With ωB97M-V//PBE0-D3(BJ), we obtain for the gas-phase reaction Al(hfac)(CH3)2 → Al(hfac)(CH2) + CH4 (hfac: hexafluoroacetylacetonate) (remark: not checked against measurements; spin-contaminated; a ground state's spin is unsure) a ΔH_rxn at 298 K of 239.7 kJ mol⁻¹.
Calculations on the gas-phase reaction SnF4 + H2O → SnF3(OH) + HF with ωB97M-V//PBE0-D3(BJ) (remark: not checked against measurements) yield a heat of reaction at 298 K (ΔH, negative if exothermic) of 16.7 kJ mol⁻¹, a reaction Gibbs energy, ΔrG, at T = 298 K and p = 1 bar of 11 kJ mol⁻¹, a reaction Gibbs energy, ΔrG, at T = 500 K and p = 1 bar of 7 kJ mol⁻¹ and a reaction Gibbs energy, ΔrG, at T = 700 K and p = 1 bar of 3 kJ mol⁻¹.
Calculations on the gas-phase reaction Al(CH3CH(CH2)CH3)2(EtCp) → Al(CH3CH(CH2)CH3)(EtCp)(CH3) + CH3CHCH2 with PBE0-D3(BJ) (remark: not checked against measurements) yield a ΔH_rxn at 298 K of 91.1 kJ mol⁻¹ and an entropy change of the reaction at 298 K and 1 bar of 194 J/(mol K).
Calculations on the gas-phase reaction Al(N(CH3)2)2I → AlH(N(CH3)2)I + CH3NCH2 with ωB97M-V//PBE0-D3(BJ) (remark: not checked against measurements) yield a ΔH_rxn at 298 K of 167.0 kJ mol⁻¹.
Calculations on the gas-phase ligand exchange Si(OCH3)4 + Si2H6 → SiH(OCH3)3 + CH3OSiH2SiH3 with r2SCAN-D4//ωB97X-D3(BJ) (remark: not checked against measurements) yield a heat of reaction ΔH at 298 K of 44.5 kJ mol⁻¹.
Calculations on the gas-phase reaction Pt(acac)2 + NH3 → Pt(NH2)(acac) + Hacac (acac: acetylacetonato) with PBE0-D3(BJ) (remark: not checked against measurements) yield a heat of reaction at 298 K (ΔH, negative if exothermic) of 153.8 kJ mol⁻¹ and a ΔrS(298 K, 1 bar) of 66 J/(mol K).
Calculations on the gas-phase reaction Hf(vinyl)4 → HfH(vinyl)3 + C2H2 with ωB97M-V//PBE0-D3(BJ) (remark: not checked against measurements) yield a heat of reaction at 298 K (ΔH, negative if exothermic) of 182.6 kJ mol⁻¹, a reaction Gibbs energy, ΔrG, at T = 298 K and p = 1 bar of 146 kJ mol⁻¹, a reaction Gibbs energy, ΔrG, at T = 500 K and p = 1 bar of 118 kJ mol⁻¹ and a reaction Gibbs energy, ΔrG, at T = 700 K and p = 1 bar of 89 kJ mol⁻¹.
With PBE0-D3(BJ), we obtain for the gas-phase reaction CH3NH2 → CH2NH + H2 (remark: not checked against measurements) a ΔH_rxn at 298 K of 130.2 kJ mol⁻¹ and an entropy change of the reaction at 298 K and 1 bar of 117 J/(mol K).
With ωB97M(2)//PBE0-D3(BJ), we obtain for the gas-phase reaction AlEtCl2 → AlHCl2 + C2H4 (remark: not checked against measurements) a heat of reaction at 298 K (ΔH, negative if exothermic) of 130.0 kJ mol⁻¹.
With ωB97M-V//PBE0-D3(BJ), we obtain for the gas-phase reaction SiBr3CH3 → SiBr2CH3 + Br (remark: not checked against measurements) a ΔH_rxn at 298 K of 382.4 kJ mol⁻¹.
Calculations on the gas-phase ligand exchange SiH2Cl2 + AlCl3 → SiHCl3 + AlHCl2 with PBE0-D3(BJ)//ωB97X-D3(BJ) (remark: not checked against measurements) yield a heat of reaction ΔH at 298 K of 50.3 kJ mol⁻¹.
With r2SCAN-D4//PBE0-D3(BJ), we obtain for the gas-phase reaction BH3 + H2O → BH2(OH) + H2 a heat of reaction at 298 K (ΔH, negative if exothermic) of -140.7 kJ mol⁻¹.
Calculations on the gas-phase protolysis SiH(CH3)3 + HCl → SiCl(CH3)3 + H2 with r2SCAN-D4//ωB97X-D3(BJ) yield a heat of reaction ΔH at 298 K of -108.1 kJ mol⁻¹.
With optB88-vdW//PBE0-D3(BJ), we obtain for the gas-phase reaction Al(N(CH3)2)2(EtCp) → AlH(N(CH3)2)(EtCp) + CH3NCH2 (remark: not checked against measurements) a ΔH_rxn at 298 K of 137.6 kJ mol⁻¹.
Calculations on the gas-phase oxidative addition Ir(EtCp) + SiH2Cl2 → IrH(SiHCl2)(EtCp) with ωB97M-V//ωB97X-D3(BJ) (remark: this method missed its lab check on transition metals' reaction enthalpies; strong spin-orbit coupling is left out) yield a heat of reaction ΔH at 298 K of -359.1 kJ mol⁻¹, a Gibbs free energy of the products relative to the reactants at 100 °C and 1 bar of -282.8 kJ mol⁻¹, a Gibbs free energy of the products relative to the reactants at 200 °C and 1 bar of -261.8 kJ mol⁻¹, a Gibbs free energy of the products relative to the reactants at 300 °C and 1 bar of -240.9 kJ mol⁻¹ and a Gibbs free energy of the products relative to the reactants at 400 °C and 1 bar of -220.2 kJ mol⁻¹.
Calculations on the gas-phase reaction Zr(iPr)Cl3 → ZrHCl3 + propene with ωB97M-V//PBE0-D3(BJ) (remark: not checked against measurements) yield a heat of reaction at 298 K (ΔH, negative if exothermic) of 123.4 kJ mol⁻¹, a reaction Gibbs energy, ΔrG, at T = 298 K and p = 1 bar of 77 kJ mol⁻¹, a reaction Gibbs energy, ΔrG, at T = 500 K and p = 1 bar of 43 kJ mol⁻¹ and a reaction Gibbs energy, ΔrG, at T = 700 K and p = 1 bar of 9 kJ mol⁻¹.